MgSbO3 in R-3 by DFT (r2SCAN) → computed band-gap energy 2.32 eV
K2NiF4-type Ba2SnO4 by DFT (PBEsol) → directionally averaged lattice thermal conductivity κL at room temperature 4.435 W/m·K, phonon thermal conductivity perpendicular to the c-axis at room temperature 4.765 W/m·K, c-axis phonon thermal conductivity κph at room temperature 3.775 W/m·K, directionally averaged lattice thermal conductivity at room temperature without isotope scattering 4.453 W/m·K
MnFe2Pb3 in Cmmm by vdW-DF-cx → mean density of states in a window of roughly ±0.2 eV centred on EF 0.795 states/eV per atom, DOS spin polarization near EF -20.04 %, maximum atom-resolved spin moment 3.160 Bohr magnetons
V2Zn2C in R-3m by optB86b-vdW → mean density of states in a window of roughly ±0.2 eV centred on EF 0.632 states/eV per atom